DFT results

Compound	Space group	Case	Method	Remark	d(vac–Sn) for the 3 Sn atoms closest to the vacancy [Å]	Shortest vacancy–O distance [Å]
rutile SnO2	P42/mnm	vacancy on O's site, charge +2	DFT-HSE06	a lower structure may have been missed; this charge state may not be the stable one	2.29	2.48